With ωB97M-V//ωB97X-D3(BJ), we obtain for gaseous Au(OH) (name: hydroxogold) a weight of Au-centered 6s orbitals in the relaxed anion's excess-electron orbital of 62 %, a weight of O-centered 2p orbitals in the relaxed anion's excess-electron orbital of 17 %, a weight of Au-centered 5d orbitals in the relaxed anion's excess-electron orbital of 7 %, a proportion of the additional electron's orbital in the relaxed negative ion not described by the free atoms' occupied shells of 12 % and an rms radius of the added electron's orbital at the anion equilibrium geometry of 2.1 Å.
Calculations on gaseous AuF (name: gold monofluoride) with ωB97M-V//ωB97X-D3(BJ) yield a weight of Au-centered 6s orbitals in the relaxed anion's excess-electron orbital of 71 %, a weight of F-centered 2p orbitals in the relaxed anion's excess-electron orbital of 11 %, a weight of Au-centered 5d orbitals in the relaxed anion's excess-electron orbital of 5 %, a proportion of the additional electron's orbital in the relaxed negative ion not described by the free atoms' occupied shells of 11 % and an rms radius of the added electron's orbital at the anion equilibrium geometry of 1.9 Å.